Computed values

| crystal | space group | functional | result |
|---|---|---|---|
| Ba1 Pb2 Rb2 Te4 | C2/m | PET-OMat-S (machine-learned potential) | bulk elastic modulus 13 GPa |
| ScIrRuB2 | I-4m2 | HSE06 | electronic density of states near the Fermi level (within about 0.2 eV) 0.168 states/eV per atom; GH 82.94 GPa; polycrystalline Young's modulus (Hill) 204.8 GPa; C11 361.0 GPa; C12 136.3 GPa; C13 93.39 GPa |